Simulation summary

According to optB86b-vdW on r2SCAN geometries, Mg migration by the vacancy mechanism in RhAl in Pm-3m (on Rh's site, paired with a vacancy of Rh, rich limits set by the pure elements or spontaneous vacancies, ignoring other compounds) (remark: the same calculation in r2SCAN missed its lab check; an upper bound; diffusion in real samples may be far faster) has an activation energy of diffusion with equilibrium vacancies (Rh-rich) of 5.04 eV and an activation energy of diffusion with equilibrium vacancies (Al-rich) of 3.31 eV.